## Tm₃Pd₄Ge₄(114) surface (space group Immm, no. 71)
DFT-r2SCAN results
E_vac − EF: 4.0 eV

## Y₂Ir(001) surface (space group Pnma, no. 62)
DFT-r2SCAN results
Ead (intact CH₄, r2SCAN): -0.15 eV

## HgIn₄Se₃ (space group Pmn2₁, no. 31)
r2SCAN+rVV10 results
E_f: -0.4 eV atom⁻¹

## Hf₂TiN₃ (space group I4/mmm, no. 139)
DFT-r2SCAN results
magnetic moment per atom: 0.0 μB per atom

## Ba7La16Cu4CoPt4O40 (space group P1)
r2SCAN+U results
modulus of rigidity: 49 GPa
modulus of elasticity in tension: 129 GPa

## Ca4(CN2)N2 (space group Pnma)
r2SCAN+rVV10 results
crystal density: 2.73 g cm⁻³
formation energy ΔEcp relative to the most competing phases: -13 meV/atom
cohesive energy Ec: 5.03 eV atom⁻¹

## Ca2Pd6P3 (space group P-62m)
DFT-r2SCAN results
E_f: -0.9 eV atom⁻¹

## CuCrTeO6 (space group Pnn2)
r2SCAN+U results
volume per atom: 10 A^3/atom

## Cd4ZnS5 (space group R3m)
NEVPT2 results
position of the ⁴A_2(⁴F) → ⁴T_1(⁴F) band of Co²⁺: 0.761 eV
Co²⁺ ⁴A_2 → ⁴T_1(P) transition energy: 2.30 eV

## Mn₂Pt₆B(111) surface (space group Fm-3m, no. 225)
DFT-r2SCAN results
γ_surf: 1.7 J/m2

## CsAlO₂ (space group Fd-3m, no. 227)
r2SCAN+rVV10, averaged at 300 K results
average effective mass of holes: 1.95 m0

## PbS (space group Cmcm, no. 63)
DFT-HSE06 results
calculated Eg^dir: 1.68 eV
expt.: PbS (rocksalt, Fm-3m): smallest direct gap = 0.41 eV (300 K)

## Pr₂Mn₃Cu₉As₇ (space group P-6, no. 174)
DFT-r2SCAN results
crystal density: 7.58 g cm⁻³
formation energy ΔEcp relative to the most competing phases: 26 meV/atom
density of states at the Fermi level: 0.08 per eV per atom

## Cd4ZnTe5 (space group R3m)
DFT-HSE06 results
calculated Eg^dir: 1.57 eV
calculated Eg^SOC: 1.27 eV
expt.: Cd0.8Zn0.2Te (alloy, F-43m): optical gap = 1.57 eV (300 K, transmission cut-on energy, optical transmission)

## β-PbO(100) surface (space group Pbcm, no. 57)
r2SCAN+rVV10 results
ionisation energy: 5.0 eV

## ScSF (space group Pmmn, no. 59)
DFT-r2SCAN results
electronic contribution to the dielectric constant from r2SCAN: 4.63